Computed values

DFT-r2SCAN run on tetragonal PtRh2Sn (P4/mmm), V_Rh[0], supercell of 32 atoms finished: average outward movement of the atoms coordinating the defect site = -0.021 angstrom, maximum displacement of a host atom from its unrelaxed position = 0.093 angstrom
r²SCAN+D3(BJ) run on GaAl7As8 (Amm2), neutral As vacancy (site 3 of 5), 64-atom cell finished: total spin magnetic moment of the cell = 1 μ_B, largest on-site spin moment = 0.085 μ_B
DFT-r2SCAN run on trigonal AlGe2MgY(11-20) (P3m1), slab thickness = 8.5 Å finished: electron affinity (EA) = 3.60 eV
DFT-HSE06 run on tetragonal Ga2NP (P-4m2), V_Ga[0] (next to 4 P), supercell of 32 atoms finished: theoretical maximum gap around the Fermi energy = 0.488 eV, theoretical occupied-unoccupied gap = 0.000 eV
DFT-PBEsol run on rhombohedral AlBa2Mg3 (R-3m), V_Mg[0], supercell of 24 atoms finished: density of electronic states g(E) within roughly 0.4 eV on either side of the Fermi level = 0.824 states/eV per atom
r²SCAN+SOC run on MgIrZn (I4mm), (110) surface, 4.4 Å film (remark: doubtful: it includes the strain energy of another functional's geometry) finished: surface formation energy = 1.42 J/m²
r²SCAN+rVV10 run on orthorhombic Cd3MgS2Se2 (Amm2), Se_S[0] (next to 4 Cd), 32-site supercell, all Δμ = 0 relative to the elemental phases finished: energy of formation = 0.26 eV
DFT (LDA) run on monoclinic AlGa2P3(010) (Cc), slab thickness = 11.6 Å (remark: doubtful: it includes the strain energy of another functional's geometry) finished: surface formation energy = 1.08 J/m²
Stillinger-Weber (force field) run on orthorhombic Cd6SSe4Te (C222) finished: transverse acoustic velocity v_T in polycrystalline form = 2.308 km/s, θ_D^el = 251.0 K
r²SCAN+rVV10 run on SrCaSb (I4/mmm), Sn substituting for Sb, 1 in 10 finished: total spin magnetic moment of the cell = 1 μ_B, largest on-site spin moment = 0.030 μ_B
SOGGA run on tetragonal AsCuIn2Se2 (I-4m2), Sb_Se, substituted fraction x = 1/10 finished: substitutional energy = 1.41 eV
DFT-PBEsol run on tetragonal H5K3Pd (P4/mbm), V_H[0] (1-fold site), supercell of 36 atoms (remark: doubtful) finished: theoretical maximum gap around the Fermi energy = 0.967 eV
DFT (LDA) run on tetragonal Ca2InZn2 (P4/mbm), Pb_In, substituted fraction x = 1/6 finished: density of electronic states g(E) within roughly 0.4 eV on either side of the Fermi level = 0.598 states/eV per atom
DFT-r2SCAN run on triclinic C6CrTa5 (P-1), C_i[0], supercell of 36 atoms finished: maximum displacement of a host atom from its unrelaxed position = 0.250 angstrom
rVV10 run on monoclinic Hf4SSe6Te (Cm), two-dimensional crystal, N = 2 layers finished: electron affinity (EA) = 5.07 eV
PBEsol+DMFT run on Hf3VN4 (Pm-3m) (remark: not the ground state) finished: maximum PM-phase persistent d-shell moment = 2.444 μ_B, largest instantaneous d-electron local moment = 2.700 μ_B
DFT-PBEsol run on trigonal C2GeNb (P3m1), Ta_Nb (site 2 of 4), 25% Ta-doped finished: density of electronic states g(E) within roughly 0.4 eV on either side of the Fermi level = 0.316 states/eV per atom
DFT (LDA) run on tetragonal Ge3IrSr(100) (I4mm), slab thickness = 13.3 Å finished: density of electronic states g(E) within roughly 0.2 eV on either side of the Fermi level = 0.450 states/eV per atom
DFT-PBEsol run on tetragonal MgMo2Si2 (P4/mbm), V_Mo[0], supercell of 30 atoms finished: density of electronic states g(E) within roughly 0.4 eV on either side of the Fermi level = 0.322 states/eV per atom
PET-OMAD-S (machine-learned potential) run on WAlN2 (P3m1) finished: compression modulus = 244 GPa
DFT (LDA) run on orthorhombic C8MoSi6W (Amm2) (remark: doubtful: it includes the strain energy of another functional's geometry) finished: ΔE_mix vs. Fmm2 MoSi3C4 and Fmm2 WSi3C4 = -6.951 meV/atom
optB88-vdW run on Pt3Cu2Al3 (P4mm), neutral H interstitial, 32-atom cell, from the pure elements (remark: doubtful: it includes the strain energy of another functional's geometry) finished: energy of formation = 0.69 eV
r²SCAN+SOC run on PdSe6WZr, two-dimensional crystal (remark: doubtful) finished: electron work function = 5.63 eV
DFT-PBEsol run on Ti2ZnSb3 (P-4m2) finished: density of electronic states g(E) within roughly 0.4 eV on either side of the Fermi level = 0.648 states/eV per atom